Calculated properties

formula & space group & theory & result \\
\hline
triclinic O12Pu6V & P-1, No. 2 & r2SCAN+U & Pu 6d contribution to N(EF) in states per eV per Pu atom 0.021; Pu 5f contribution to N(EF) in states per eV per Pu atom 1.39; V 3d contribution to N(EF) in states per eV per V atom 0.10; O 2p contribution to N(EF) in states per eV per O atom 0.039 \\
tetragonal NiTiV2 & P4mm, No. 99 & r2SCAN meta-GGA & Ti 3d contribution to N(EF) in states per eV per Ti atom 0.82; V 3d contribution to N(EF) in states per eV per V atom 1.07; Ni 3d contribution to N(EF) in states per eV per Ni atom 0.69 \\
triclinic GeSi7Ti8 & P-1, No. 2 & r2SCAN meta-GGA & Ti 3d contribution to N(EF) in states per eV per Ti atom 0.41; Ge 4s contribution to N(EF) in states per eV per Ge atom 0.003; Ge 4p contribution to N(EF) in states per eV per Ge atom 0.045; Si 3p contribution to N(EF) in states per eV per Si atom 0.042 \\
monoclinic AsAuLa4Te2 & P2/m, No. 10 & r2SCAN+rVV10 & La 5d contribution to N(EF) in states per eV per La atom 1.03; La 4f contribution to N(EF) in states per eV per La atom 0.10; Au 5d contribution to N(EF) in states per eV per Au atom 0.053; As 4s contribution to N(EF) in states per eV per As atom 0.003; As 4p contribution to N(EF) in states per eV per As atom 0.069; Te 5s contribution to N(EF) in states per eV per Te atom 0.010 \\
orthorhombic Ba2BiO5Zn & Cmc21, No. 36 & r2SCAN meta-GGA & Ba 5d contribution to N(EF) in states per eV per Ba atom 0.029; Bi 6s contribution to N(EF) in states per eV per Bi atom 0.31; Bi 6p contribution to N(EF) in states per eV per Bi atom 0.007; Zn 3d contribution to N(EF) in states per eV per Zn atom 0.011; O 2p contribution to N(EF) in states per eV per O atom 0.20 \\
orthorhombic AlPt2 & Pnma, No. 62 & r2SCAN meta-GGA & Pt 5d contribution to N(EF) in states per eV per Pt atom 0.33; Al 3p contribution to N(EF) in states per eV per Al atom 0.23 \\
La2Au4Zn5 & Fmmm & r2SCAN meta-GGA & La 5d contribution to N(EF) in states per eV per La atom 0.89; La 4f contribution to N(EF) in states per eV per La atom 0.12; Au 5d contribution to N(EF) in states per eV per Au atom 0.052; Zn 3d contribution to N(EF) in states per eV per Zn atom 0.006 \\
CePt3 & Pm-3m & r2SCAN meta-GGA & Ce 5d contribution to N(EF) in states per eV per Ce atom 0.023; Ce 4f contribution to N(EF) in states per eV per Ce atom 1.91; Pt 5d contribution to N(EF) in states per eV per Pt atom 0.026 \\
tetragonal Al3Ba2Zn5 & P-4m2, No. 115 & r2SCAN meta-GGA & Ba 5d contribution to N(EF) in states per eV per Ba atom 1.08; Zn 3d contribution to N(EF) in states per eV per Zn atom 0.009; Al 3p contribution to N(EF) in states per eV per Al atom 0.44 \\
Mn2Al & Cmcm & r2SCAN meta-GGA & Mn 3d contribution to N(EF) in states per eV per Mn atom 0.76; Al 3p contribution to N(EF) in states per eV per Al atom 0.27 \\
orthorhombic AuGa4RuY2 & Amm2, No. 38 & r2SCAN meta-GGA & Y 4d contribution to N(EF) in states per eV per Y atom 0.73; Ru 4d contribution to N(EF) in states per eV per Ru atom 1.04; Au 5d contribution to N(EF) in states per eV per Au atom 0.096; Ga 4s contribution to N(EF) in states per eV per Ga atom 0.039; Ga 4p contribution to N(EF) in states per eV per Ga atom 0.34 \\
Nb4AuC2 & Cmcm & r2SCAN meta-GGA & Nb 4d contribution to N(EF) in states per eV per Nb atom 0.58; Au 5d contribution to N(EF) in states per eV per Au atom 0.16; C 2p contribution to N(EF) in states per eV per C atom 0.066 \\
LaNiPO & P4/nmm & r2SCAN meta-GGA & La 5d contribution to N(EF) in states per eV per La atom 0.13; La 4f contribution to N(EF) in states per eV per La atom 0.047; Ni 3d contribution to N(EF) in states per eV per Ni atom 0.56; P 3p contribution to N(EF) in states per eV per P atom 0.47; O 2p contribution to N(EF) in states per eV per O atom 0.032 \\
orthorhombic BaBi3 & Cmcm, No. 63 & r2SCAN+rVV10 & Ba 5d contribution to N(EF) in states per eV per Ba atom 0.36; Bi 6s contribution to N(EF) in states per eV per Bi atom 0.038; Bi 6p contribution to N(EF) in states per eV per Bi atom 0.52 \\
trigonal SY2 & P-3m1, No. 164 & r2SCAN+rVV10 & Y 4d contribution to N(EF) in states per eV per Y atom 0.65; S 3p contribution to N(EF) in states per eV per S atom 0.057 \\
cubic AuCSc3 & Pm-3m, No. 221 & r2SCAN meta-GGA & Sc 3d contribution to N(EF) in states per eV per Sc atom 0.62; Au 5d contribution to N(EF) in states per eV per Au atom 0.086; C 2p contribution to N(EF) in states per eV per C atom 0.062 \\